Calculated properties

1. sapphire (Al2O3), molybdenum atom occupying an aluminum lattice site (MoAl), charge -1, spin 1, about C3 symmetry, nucleus: Al with 6 O at 1.80 to 2.00 Å, 3.29 Å from the atom with the most spin, mean of 3 alike: HSE06 e²qQ/h of ²⁷Al -4.55 MHz, η_EFG 0.64, spin density integrated over the atom's Voronoi cell 0.004 electrons, spin-up minus spin-down s occupation in the atom's PAW sphere 0.001 electrons, l = 1 component of the spin population in the atom's PAW sphere 0.001 electrons, integrated d spin density inside the atomic PAW sphere 0.001 electrons
2. wurtzite AlN (P63mc, #186), zirconium–hafnium defect pair (ZrAl–HfAl), charge +1, spin 1/2, about C1 symmetry, nucleus: Al with 4 N at 1.87 to 1.91 Å, 3.09 Å from the atom with the most spin: DD-PBE0 on HSE06 geometries e²qQ/h of ²⁷Al -3.26 MHz, spin density integrated over the atom's Voronoi cell 0.067 electrons